Simulation summary

Task: estimate the r²SCAN+rVV10 result for NaAg$_2$TaSeS$_3$ (Pmn2$_1$).
Answer: strongest IR peak position 409 cm⁻¹, IR intensity of the strongest mode 554 km/mol per formula unit, volume-normalized sum of all IR mode intensities 9.53 km/mol per Å³, strongest IR peak intensity normalized to the sum of all IR intensities 29 % and ω$_{max}$(Γ) without LO-TO splitting 432 cm⁻¹

Q: What does r²SCAN+D3 give for CdZn$_2$O$_3$ (Cmc2$_1$)?
A: The strongest IR peak position is 382 cm⁻¹, the IR intensity of the strongest mode is 966 km/mol per formula unit, the volume-normalized sum of all IR mode intensities is 41.02 km/mol per Å³, the strongest IR peak intensity normalized to the sum of all IR intensities is 30 % and the ω$_{max}$(Γ) without LO-TO splitting is 546 cm⁻¹.

Q: What does r²SCAN+U give for K$_2$Mn$_2$VO$_4$(AsO$_4$) (R3)?
A: The strongest IR peak position is 730 cm⁻¹, the IR intensity of the strongest mode is 3773 km/mol per formula unit, the volume-normalized sum of all IR mode intensities is 34.48 km/mol per Å³, the strongest IR peak intensity normalized to the sum of all IR intensities is 49 % and the ω$_{max}$(Γ) without LO-TO splitting is 923 cm⁻¹.

Q: What does r²SCAN+U give for molybdic anhydride (R3c)?
A: The strongest IR peak position is 687 cm⁻¹, the IR intensity of the strongest mode is 4626 km/mol per formula unit, the volume-normalized sum of all IR mode intensities is 140.66 km/mol per Å³, the strongest IR peak intensity normalized to the sum of all IR intensities is 61 % and the ω$_{max}$(Γ) without LO-TO splitting is 1022 cm⁻¹.
Measurements on MoO3 (Pnma) find a highest zone-centre phonon of 996 cm⁻¹ (298 K, b_u Mo-O1 stretch, infrared spectroscopy).